[r²SCAN on r²SCAN+rVV10 geometries] clean (001) face of HfO₂ in the monoclinic phase, surface Hf atom (bonded to 6 O; 0.9 Å below the adsorbate-free surface's top heavy atom) beside reacted iPrOH (split into C3H7O (on Hf) and H (on O)), 0.95 nm⁻² coverage (remark: the surface is metastable, as it has a lower form; other products may be lower): Bader charge of Hf (ground state) = 2.65 e, Bader charge of Hf (with the core hole, counting its charge) = 2.79 e
[PBEsol + Kubo-Greenwood] titanium disilicide (TiSi₂) (Fddd, no. 70), randomly placed Sn atoms on Si sites, c = 6.2/100 per lattice site, or 9% relative to Si sites only, static ions, directional average (remark: the extrapolation to zero broadening is over 20% unsure): residual resistivity = 13.1 μΩ cm, residual resistivity per defect concentration = 2.1 μΩ cm per % of sites
[RPBE] single Fe atom adsorbed at a close-packed step of Pt(100) (remark: the same calculation in r2SCAN+rVV10 missed its lab check on metal adatoms): adsorption energy at the step's foot, from the free atom (negative if bound) = -4.723 eV
[PBEsol] α-cristobalite SiO2(101) with 4.9 single silanols per nm², band of the Si-O stretch of OH bonded to Hf and Si (one mode per cell) at the reacting site before the step O-HfCl3* + H2S → O-HfCl2(SH)* + HCl (earlier: HfCl4 binds at O-H and loses Cl as HCl), 1.6 nm² cell (remark: such values missed their lab check in r2SCAN+rVV10; less sure, as it couples to atoms that were held): harmonic wavenumber = 809 cm-1
[r²SCAN on r²SCAN+rVV10 geometries] clean α-Al₂O₃(11̄02), O atom (bonded to H and C, and to Al of the surface; donating an H bond to O) of intact adsorbed EtOH, 0.82 nm⁻² coverage: Bader charge of O (ground state) = -1.34 e, Bader charge of O (with the core hole, counting its charge) = -0.80 e, adsorbate's gain of Bader electrons with the core hole (which overstates the charge transfer) = 0.18
[r²SCAN] tungsten monocarbide (WC) (P6̄m2, no. 187), vacancy-mediated Sb diffusion, substitutional on the C site, paired with a C vacancy, chemical potentials limited by the elemental phases or spontaneous vacancy formation, competing compounds neglected (remark: this method missed its lab check; diffusion in real samples may be far faster): activation energy of diffusion with equilibrium vacancies (W-rich) = 6.07 eV, activation energy of diffusion with equilibrium vacancies (C-rich) = 6.53 eV
[rev-vdW-DF2] net deposition reaction ZrBr₄ (g) + 4 SiH₃N(CH₃)₂ (g) -> ZrSi₂ (s) + 4 CH₃NCH₂ (g) + 2 SiBr₂ (g) + 8 H₂ (g) (remark: this method missed its lab check, putting depositions too far uphill): electronic reaction energy = 8.60 eV, reaction free energy with each gas at 1 bar (200 °C) = 2.17 eV, reaction free energy with each gas at 1 bar (300 °C) = 1.05 eV, reaction free energy with each gas at 1 bar (400 °C) = -0.09 eV
[r²SCAN on HSE06 geometries] wurtzite aluminium nitride, Mg atom occupying an Al lattice site next to a B atom occupying an Al lattice site (Mg_Al–B_Al), charge 0, spin 1/2, about Cs symmetry, nucleus: Al with 4 N at 1.84 to 1.89 Å, 1.89 Å from the atom with the most spin, mean of 2 alike: quadrupole coupling eQVzz/h of ²⁷Al = 4.51 MHz, net spin on the atom (in its Voronoi cell) = -0.002 electrons
[r²SCAN] rhombohedral lanthanum aluminium oxide, Sr atom occupying a La lattice site next to a Mg atom occupying an Al lattice site (Sr_La–Mg_Al), lowest-energy structure taken separately for each charge (remark: rough, as the host's stress is far from linear; the pair may not be bound; not checked against measurements): lowest principal value of the elastic dipole (positive if it expands the crystal) (charge -2, Fermi level at the valence band top) = 8.8 eV, middle principal value of the elastic dipole (positive if it expands the crystal) (charge -2, Fermi level at the valence band top) = 10.0 eV, highest principal value of the elastic dipole (positive if it expands the crystal) (charge -2, Fermi level at the valence band top) = 10.8 eV
[r²SCAN] In-Ga-O in the amorphous phase (In:Ga at. ratio 1:1), O atom (bonded to 3 In and 1 Ga; 3.65 Å from the defect) at an O vacancy (charge 0; the missing O was bonded to 2 In and 2 Ga; nearest metals Ga at 1.3 Å, In at 1.9 Å, In at 2.2 Å, Ga at 2.6 Å and Ga at 3.6 Å) (remark: not checked against measurements; a learned potential made the glass; with the core hole its sign may differ): initial-state O 1s binding-energy shift (relative to its element's mean in the defect-free film) = 0.23 eV, initial-state O 1s binding-energy shift (relative to the same atom without the defect) = -0.09 eV
[HSE06] monoclinic ZrO2 (P21/c), Mg on Zr's site next to a vacancy of O, charge -1, spin 1/2, on the O site with 3 Zr at a mean 2.09 Å, about C1 symmetry, nucleus: Zr with 6 O at 2.05 to 2.26 Å, 3.43 Å from the atom with the most spin (remark: hardly checked against measurements for such a metal; the orbital term is left out, and may be large; the isotropic part lacks core polarization): axial ⁹¹Zr hyperfine coupling b (A∥ = a + 2b) = -11.9 MHz
[optB88-vdW//rev-vdW-DF2] SiI₃N(C(CH₃)(NCH₃))(CH₃)* → Me-amd* + SiI₃* over NiSi(010), Ni/Si termination, axes b < a < c, Me-amd: N,N'-dimethylacetamidinate (remark: the same calculation in rev-vdW-DF2 missed its lab check; a lower, chelated state may have been missed; the path may rise further; only an estimate, as no saddle converged; further bonds break past the saddle): activation barrier from the adsorbed reactant = 0.40 eV
[optB88-vdW on rev-vdW-DF2 geometries] bare θ-TaN(0001), ending in Ta, ordered monolayer of the amine C6H7N (R-NH2 → RNH2*, R = phenyl), surface density 3.84 molecules per nm², 2 in each cell (remark: this kind of calculation missed its lab check; such changes were mostly too negative; noisy by about 0.05 eV; a ring has leant over, and binds through its carbons): change in work function on coating = -2.35 eV
[rev-vdW-DF2] the reaction COOH* → CO2* + H* on Rh(211) precovered with 5.6 CO per nm², 1.07 nm² cell (remark: this method missed its lab check on clean surfaces' barriers; the barrier may be too high, as the path starts above the reactants' lowest state; it binds differently on the clean surface): energy of the transition state less that on the clean surface, both relative to the gas = 0.27 eV
[r²SCAN+rVV10] clean (111) surface of iridium, gain peak (mostly the antisymmetric deformation of CH3 bonded to N; the lower in wavenumber of 2 such) in the infrared difference spectrum (after less before, reacting groups only, field normal to the surface, 20 cm-1 line width) of the step Hf(NMe2)4 → Hf(NMe2)3* + NMe2*, supercell cross-section 1.0 nm² (remark: such values missed their lab check in r2SCAN+rVV10; the product may have lower forms): harmonic wavenumber = 1422 cm-1
[r²SCAN] hexagonal gallium mononitride, F interstitial next to a P atom occupying a N lattice site (Fᵢ–P_N), Cs geometry, charge q = -1 (remark: the structure may be metastable in r2SCAN): mean distance from F to 2 Ga neighbours (for the defect's F) = 1.948 Å, net spin moment = 0 μB
[rev-vdW-DF2] loss of one H atom from adsorbed H₂O to the Ru(0001) surface, leaving OH* and H*, at a CH₃ precoverage of 6.9 per nm², cell cross-section 1.02 nm^2 (remark: not checked against measurements): reaction energy (each species adsorbed separately) = -0.21 eV
[LAK on r²SCAN geometries] Si3Ge (P-4m2) with Bi on 3.12% of the Ge sites (3.8×10²⁰ cm⁻³), ordered alloy, periodic array of neutral dopants, at the undoped r2SCAN lattice, no spin-orbit coupling (remark: the same calculation in HSE06 missed its lab check): optical effective mass (undoped host with as many electrons in rigid bands) = 0.440 m_e, unscreened plasma energy (undoped host with as many electrons in rigid bands) = 1.09 eV
[r²SCAN ΔSCF on r²SCAN+rVV10 geometries] (0001) face of hexagonal-phase La₂O₃ after hydroxylation, with OH at an areal density of 10.0 nm⁻², Al atom (in C3H7AlO; bonded to O, and to 3 O of the surface) of the adsorbed product of the step O-H* + O-AlMe(OiPr)* → (O)2Al(OiPr)* + CH4 (earlier: AlMe2(OiPr) monomer binds at O-H and loses Me as CH4), 0.83 nm⁻² coverage (remark: its lab check passed, but had no case like this; one of several forms of this termination; the surface is metastable, as it has a lower form; its calibration, in a metal, may not carry over; the product may have lower forms; a little less sure, as it converged slowly): core-level Al 2p3/2 binding energy (from the vacuum level of the adsorbate-free surface, calibrated to one measured line) = 76.61 eV
[binary-encounter-Bethe (BEB) theory on G0W0 levels//ωB97X-D3(BJ)] gaseous AlEtCl2, name: dichloro(ethyl)aluminium (remark: not checked against measurements): electron-impact ionization rate coefficient (Maxwellian electrons, kT = 2 eV) = 2.6e-16 m³/s, electron-impact ionization rate coefficient (Maxwellian electrons, kT = 3 eV) = 2.6e-15 m³/s, electron-impact ionization rate coefficient (Maxwellian electrons, kT = 5 eV) = 2e-14 m³/s, electron-impact ionization rate coefficient (Maxwellian electrons, kT = 10 eV) = 1.1e-13 m³/s
[rev-vdW-DF2 with HSE06 band edges] Al2SbAs (P-4m2), N on As's site, an ordered alloy, with the pure elements as reservoirs (remark: not checked against measurements): formation energy with Fermi level in mid gap = 0.11 eV, most stable charge with Fermi level in mid gap = 0.00 e
[r²SCAN] Ga-Zn-O in the amorphous phase (Ga:Zn at. ratio 5:1), Ga atom (bonded to 4 O and 1 H; to 4 O without the defect; 2.05 Å from the defect) at interstitial H (charge -1; as H on metal; nearest metals Ga at 1.6 Å, Ga at 2.1 Å, Ga at 2.5 Å, Ga at 3.0 Å and Ga at 3.7 Å) (remark: not checked against measurements; a learned potential made the glass; usually not the lowest form at this charge; includes a lasting rearrangement of the glass; without the cell's charged background, about 0.2 eV higher per unit of positive charge; with the core hole its sign may differ): initial-state Ga 1s binding-energy shift (relative to its element's mean in the defect-free film) = -0.21 eV, initial-state Ga 1s binding-energy shift (relative to the same atom without the defect) = -0.03 eV
[PW6B95-D3(BJ)//ωB97X-D3(BJ)] intermediate of the gas-phase ligand exchange NbH3Cp2 + Al(CH3)3 → NbH3(CH3)Cp + Al(CH3)2Cp, total spin 0, having both the existing and the new bonds (remark: not checked against measurements): enthalpy at 298 K relative to the separated reactants = 101.6 kJ/mol
[r²SCAN] Cl occupying the oxygen site in amorphous 5:1:6 In-Ga-Zn oxide, n-type limit (EF at the CBM), chemical potentials set by ½Cl₂ and ½O₂, original first shell of the O site: Ga at 1.82 Å, In at 2.13 and 2.19 Å (remark: a learned potential made the glass; not checked against measurements; one site in one model; the ion has left its site, so it's more like an interstitial near a neutral vacancy; in a larger cell the conduction band may take its electrons; includes a lasting rearrangement of the glass): formation energy (charge -1) = 3.85 eV